Simulation summary

Formula; Space group; System; Theory; Remark; Atomic volume [Å³ per atom]
trigonal Co2Cr4CAs; P-3m1, #164; -; PBEsol; -; 10.8
Pt6Mn5Al; C2/m; -; MACE-MPA-0 (machine-learned potential); not the ground state; 15.1
tetragonal SmOF (samarium oxyfluoride); P4/nmm, #129; -; SevenNet-l3i5 (machine-learned potential); -; 12.8
monoclinic Sc4Sb2Se9; Cm, #8; -; LDA; -; 24.0
trigonal copper hafnium tantalum arsenide (Cu6Hf2TaAs6); P-31m, #162; +1.5% biaxial strain in the (11-20) plane; optPBE-vdW; -; 17.6
monoclinic titanium vanadium tin sulfide (TiVSn2S8); P2/m, #10; +2% biaxial strain in the (001) plane; r2SCAN+D3(BJ); -; 21.5
CeGa; R-3m; -; PET-OMat-S (machine-learned potential); -; 22.5
monoclinic vanadium tantalum silicide (V2Ta3Si4); P21/c, #14; -; r2SCAN+SOC; -; 14.4